DFT results

Task: estimate the DLPNO-CCSD(T)/CBS//B3LYP-D4 plus ωB97M-V/SMD solvation result for the aqueous cleavage of the Si-O bond of SiF3-OSiH3 (a cluster model of SiO2) by H3PO4 (3 further explicit waters, etchant at 1 mol/L, an alternative to the lowest path found, associative path) (remark: this method missed its lab check; rough, as a constrained structure stands in for a saddle).
Answer: maximum Gibbs energy rise from the reactants or any minimum to a later transition state at 25 °C 58.6 kJ/mol

Q: What does rev-vdW-DF2 with HSE06 band edges give for the point defect Sn_Pb in tetragonal O3PbTi (P4mm, no. 99) (Δμi = 0 for all elements, relative to the elemental phases) (remark: not checked against measurements)?
A: The ΔHf (EF = E_VBM + Eg/2) is 0.05 eV and the defect charge state q (EF at midgap) is 0.00 e.

Task: estimate the r2SCAN result for N on O's site next to P on Si's site in α-quartz SiO2 (P3221) (in its lowest form at each charge) (remark: the supercell may bias an open shell's anisotropy; not checked against measurements).
Answer: lowest eigenvalue of the elastic dipole tensor in charge state +1, with the Fermi level at the VBM (positive for lattice expansion) -3.5 eV, P2 (principal elastic dipole components ordered P1 ≤ P2 ≤ P3, positive = expansive), q = +1, EF = E_VBM -1.5 eV and maximum eigenvalue of the elastic dipole tensor Pij for q = +1 and EF = E_VBM (positive = expansive) -0.2 eV

Q: What does LDA give for germanium-substituted tetragonal ZrO2 (P42/nmc) with a cation doping level of 12.5% and sequential dopant filling of adjacent cation layers parallel to (100) of the ferroelectric phase (Zr28Ge4O64 cell at its equilibrium lattice parameters) (remark: not checked against measurements)?
A: The calculated energy gap (counting any defect levels) is 3.81 eV.

Task: estimate the r2SCAN+rVV10//rev-vdW-DF2 result for Rh(211): cyclo[CH(O)CHCHCHCHCH]* → cyclo[CCHCH(O)CHCHCH]* + H* (remark: the same calculation in rev-vdW-DF2 missed its lab check; the slab's lower magnetic state isn't used).
Answer: transition-state energy relative to the adsorbed reactant 0.91 eV

Task: estimate the HSE06 result for Al on Ti's site in a stack of amorphous HfO2 between TiN(111) electrodes with 5.2 more O per nm² (in the interfacial atomic layer of the electrode at interface 1, 3 N and 3 O nearest neighbours, areal density 8.6×10¹³ cm⁻²) (remark: one site in one model; run without spin; a hybrid's energy for a metal is a doubtful reference; not checked against measurements).
Answer: defect formation energy, Fermi level at that of the electrode, fcc Al and hcp Ti references 1.24 eV

Task: estimate the CCSD(T)//ωB97X-D3(BJ) result for gaseous MgCl(OEt) (name: chloro(ethoxo)magnesium) (remark: not checked against measurements).
Answer: IE_v 9.97 eV, adiabatic ionisation potential (AIP) 9.47 eV, VEA 0.19 eV, AEA 0.70 eV and vertical detachment energy of the anion 1.63 eV

Q: What does LDA give for GaN (wurtzite), Lu content 16.7% of cation sites ((0001)-oriented film at +3% biaxial strain, single Ga40Lu8N48 special quasirandom structure) (remark: not checked against measurements)?
A: The ε11^S (static, ⊥ c) is 11.18 and the clamped static relative permittivity along the c axis is 13.26.

Q: What does r2SCAN give for substitutional F on the O site in amorphous In-Zn-O (In:Zn = 5:1) (EF = EC, with ½F2 and ½O2 as reference states) (remark: a learned potential made the glass; not checked against measurements; some sites trap no further electrons)?
A: The SD of E_form over sites (charge state +1) is 0.22 eV.

Task: estimate the binary-encounter-Bethe (BEB) theory on Hartree-Fock orbitals with an ωB97M-V threshold result for gaseous TeHMe (name: hydrido(methyl)tellurium) (remark: not checked against measurements).
Answer: total electron-impact ionization cross section Q_ion(10 eV) 0.566 Å², total electron-impact ionization cross section Q_ion(12 eV) 1.33 Å², total electron-impact ionization cross section Q_ion(15 eV) 2.67 Å², total electron-impact ionization cross section Q_ion(20 eV) 4.73 Å², total electron-impact ionization cross section Q_ion(30 eV) 7.26 Å² and total electron-impact ionization cross section Q_ion(50 eV) 8.77 Å²

Task: estimate the r2SCAN + T-matrix and Boltzmann transport result for the point defect N_Si in diamond cubic Si (Fd-3m, no. 227) (defect charge +1, conc. 1E20 cm-3, temp. 300 K, relaxation-time approx., w/o free-carrier scattering) (remark: this method missed its lab check on dopants that give free carriers).
Answer: frequency up to which the spectral thermal conductivity integrates to 50% of κ_lat 2.0 THz and phonon mean free path Λ corresponding to a normalized cumulative thermal conductivity of 50% 990 nm

Q: What does CCSD(T)//ωB97X-D3(BJ) give for the gas-phase dissociative electron attachment e⁻ + PH2Ph → PH2 + Ph⁻ (remark: not checked against measurements)?
A: The thermodynamic threshold energy at 0 K is 2.39 eV.